Simulation summary

compound	symmetry	theory	ΔH_f [eV/atom]
LiTiCoGe	F-43m	r2SCAN meta-GGA	-0.5
Ba3SrNb2O9	P63/mmc	r2SCAN meta-GGA	-3.2
Ga4GeSb2Se	I-4	r2SCAN+rVV10	-0.3
ScFeC2	P4/nmm	r2SCAN meta-GGA	-0.3
ordered Al2SiTe0.125Se0.875	I-4	r2SCANh	-0.4
DyRu2P2	I4/mmm	r2SCAN meta-GGA	-1.1
Ti5Sn5O14	P1	DFT (PBEsol)	-2.2
Gd2OSeF2	P63/m	r2SCAN meta-GGA	-3.7
ordered Sr0.25Ca0.75HfO3	Pm	r2SCAN+rVV10	-3.7
InS2	C2/m	r2SCAN+rVV10	-0.6
Ni3Se8	R-3	OFR2	-0.2
LaRuSi3	I4mm	DFT (PBEsol)	-0.8